First-principles data

r2SCAN+rVV10 run on shorted metal-insulator-metal capacitor with WSi₂(110) electrodes and a wurtzite Al₀.₈₆Sc₀.₁₄N(0001) dielectric, 8 cation planes thick, ordered alloy with zigzag chains of the rarer cation, tetragonal WSi2 strained to fit the film, abrupt single-domain model, at the interface that the polarization points away from (remark: not checked against measurements; the electrode is strained by up to 7.7%; an electrode reconstructed) finished: areal density of contacts from the film's Al to the electrode's W = 4.9 per nm², shortest length of contacts from the film's Al to the electrode's W = 3.10 Å, mean length of contacts from the film's Al to the electrode's W = 3.13 Å, areal density of contacts from the film's Sc to the electrode's W = 4.9 per nm², shortest length of contacts from the film's Sc to the electrode's W = 3.44 Å, mean length of contacts from the film's Sc to the electrode's W = 3.52 Å